(NH4)2C4O4 (P21/c) was studied in r2SCAN+rVV10, where its average Bader volume per C atom equals 7.5 Å3, its average Bader volume per H atom equals 2.5 Å3, its average Bader volume per O atom equals 17.2 Å3 and its average Bader volume per N atom equals 15.3 Å3. ScFe4P12 (scandium iron phosphide) (Im-3, #204) was studied in r²SCAN, where its average Bader volume per Sc atom equals 11.0 Å3, its average Bader volume per Fe atom equals 10.0 Å3 and its average Bader volume per P atom equals 14.9 Å3. LaAlSi2 (lanthanum aluminum silicide) (P-3m1, #164) was studied in r²SCAN, where its average Bader volume per La atom equals 22.9 Å3, its average Bader volume per Al atom equals 8.5 Å3 and its average Bader volume per Si atom equals 27.8 Å3. intermetallic LiSrIn (Imma, #74) was studied in r²SCAN, where its average Bader volume per Li atom equals 4.5 Å3, its average Bader volume per Sr atom equals 24.1 Å3 and its average Bader volume per In atom equals 56.9 Å3. Within r2SCAN+rVV10, Tl2HgBr4 (thallium mercury bromide) (C2/m, #12) is found to have an average Bader volume per Tl atom of 31.2 Å3, an average Bader volume per Hg atom of 21.6 Å3 and an average Bader volume per Br atom of 35.1 Å3. TiW4Si10 (titanium tungsten silicide) (I4/mmm, #139) was studied in r²SCAN, where its average Bader volume per Ti atom equals 9.6 Å3, its average Bader volume per W atom equals 15.2 Å3 and its average Bader volume per Si atom equals 13.2 Å3. Within r²SCAN, intermetallic SrCu6Sn6 (Immm, #71) is found to have an average Bader volume per Sr atom of 17.6 Å3, an average Bader volume per Cu atom of 14.8 Å3 and an average Bader volume per Sn atom of 23.2 Å3. Within r²SCAN, Ti2CO (I41/amd, #141) is found to have an average Bader volume per Ti atom of 8.2 Å3, an average Bader volume per C atom of 12.6 Å3 and an average Bader volume per O atom of 10.9 Å3. CsRb3Au2P2 (Pm) was studied in r2SCAN+rVV10, where its average Bader volume per Cs atom equals 35.7 Å3, its average Bader volume per Rb atom equals 28.3 Å3, its average Bader volume per Au atom equals 30.9 Å3 and its average Bader volume per P atom equals 33.4 Å3. Within r²SCAN, strontianite (strontium carbonate) is found to have an average Bader volume per Sr atom of 16.6 Å3, an average Bader volume per C atom of 2.9 Å3 and an average Bader volume per O atom of 15.0 Å3. Sc3Au4Al2 (C2/m) was studied in r²SCAN, where its average Bader volume per Sc atom equals 11.3 Å3, its average Bader volume per Au atom equals 28.8 Å3 and its average Bader volume per Al atom equals 8.9 Å3. Within r²SCAN, Y3Al2Si2 (Immm) is found to have an average Bader volume per Y atom of 17.3 Å3, an average Bader volume per Al atom of 15.9 Å3 and an average Bader volume per Si atom of 33.8 Å3. V5B2As (I4/mcm, #140) was studied in r²SCAN, where its average Bader volume per V atom equals 10.1 Å3, its average Bader volume per B atom equals 10.5 Å3 and its average Bader volume per As atom equals 18.3 Å3. Within r²SCAN, Ba6Co25S27 (barium cobalt sulfide) (P-1, #2) is found to have an average Bader volume per Ba atom of 25.2 Å3, an average Bader volume per Co atom of 11.8 Å3 and an average Bader volume per S atom of 22.5 Å3. Within r²SCAN, intermetallic Sc4OsHg3 (P4/mmm, #123) is found to have an average Bader volume per Sc atom of 11.4 Å3, an average Bader volume per Os atom of 26.8 Å3 and an average Bader volume per Hg atom of 29.3 Å3. Within r²SCAN, Au2Zn2In (P4/mbm) is found to have an average Bader volume per Au atom of 21.9 Å3, an average Bader volume per Zn atom of 12.9 Å3 and an average Bader volume per In atom of 20.2 Å3. intermetallic Nb2CoNi3 (P63/mmc, #194) was studied in r²SCAN, where its average Bader volume per Nb atom equals 14.2 Å3, its average Bader volume per Co atom equals 12.1 Å3 and its average Bader volume per Ni atom equals 12.1 Å3. Within r²SCAN, intermetallic BaMgCu (I4/mmm, #139) is found to have an average Bader volume per Ba atom of 40.4 Å3, an average Bader volume per Mg atom of 10.9 Å3 and an average Bader volume per Cu atom of 42.7 Å3. La2Rh3IrSb4 (lanthanum rhodium iridium antimonide) (P-4m2, #115) was studied in r²SCAN, where its average Bader volume per La atom equals 22.3 Å3, its average Bader volume per Rh atom equals 20.8 Å3, its average Bader volume per Ir atom equals 23.6 Å3 and its average Bader volume per Sb atom equals 21.8 Å3. Within r²SCAN, La6Al2Ge (lanthanum aluminum germanide) (P-62m, #189) is found to have an average Bader volume per La atom of 29.6 Å3, an average Bader volume per Al atom of 37.0 Å3 and an average Bader volume per Ge atom of 34.4 Å3. Y5P4Se (C2/m, #12) was studied in r²SCAN, where its average Bader volume per Y atom equals 15.2 Å3, its average Bader volume per P atom equals 31.0 Å3 and its average Bader volume per Se atom equals 31.4 Å3. Within r²SCAN, SrLa2Ge6 (P6/mmm) is found to have an average Bader volume per Sr atom of 19.4 Å3, an average Bader volume per La atom of 23.9 Å3 and an average Bader volume per Ge atom of 25.6 Å3. Within r²SCAN, Tl3AgBe2F8 (thallium silver beryllium fluoride) (P-3m1, #164) is found to have an average Bader volume per Tl atom of 26.9 Å3, an average Bader volume per Ag atom of 18.2 Å3, an average Bader volume per Be atom of 1.3 Å3 and an average Bader volume per F atom of 14.4 Å3. intermetallic HfMoCr (Imma, #74) was studied in r²SCAN, where its average Bader volume per Hf atom equals 15.0 Å3, its average Bader volume per Mo atom equals 20.3 Å3 and its average Bader volume per Cr atom equals 14.7 Å3. Within r2SCAN+rVV10, C6H8N2O2 (P-1) is found to have an average Bader volume per C atom of 7.6 Å3, an average Bader volume per H atom of 5.1 Å3, an average Bader volume per O atom of 17.8 Å3 and an average Bader volume per N atom of 13.6 Å3. Within r²SCAN, Ni2Cu3Ga8 (Cmmm) is found to have an average Bader volume per Ni atom of 13.7 Å3, an average Bader volume per Cu atom of 13.5 Å3 and an average Bader volume per Ga atom of 15.0 Å3. Within r²SCAN, intermetallic La6CoRu2 (P21/c, #14) is found to have an average Bader volume per La atom of 29.3 Å3, an average Bader volume per Co atom of 23.7 Å3 and an average Bader volume per Ru atom of 32.5 Å3. Within r²SCAN, Sc2CO (R-3m, #166) is found to have an average Bader volume per Sc atom of 9.2 Å3, an average Bader volume per C atom of 16.0 Å3 and an average Bader volume per O atom of 13.6 Å3. Within r²SCAN, intermetallic Sc3AgGa3 (C2/m, #12) is found to have an average Bader volume per Sc atom of 12.7 Å3, an average Bader volume per Ag atom of 23.0 Å3 and an average Bader volume per Ga atom of 25.0 Å3. Within r2SCAN+rVV10, AgSbSe2 (C2/c) is found to have an average Bader volume per Ag atom of 20.5 Å3, an average Bader volume per Sb atom of 23.9 Å3 and an average Bader volume per Se atom of 27.1 Å3. Within r²SCAN, Fr2RaZn3F12 (francium radium zinc fluoride) (R-3m, #166) is found to have an average Bader volume per Fr atom of 38.9 Å3, an average Bader volume per Ra atom of 26.6 Å3, an average Bader volume per Zn atom of 7.7 Å3 and an average Bader volume per F atom of 14.8 Å3. La2Zn5Ge3 (lanthanum zinc germanide) (Ibam, #72) was studied in r²SCAN, where its average Bader volume per La atom equals 22.7 Å3, its average Bader volume per Zn atom equals 16.3 Å3 and its average Bader volume per Ge atom equals 22.5 Å3.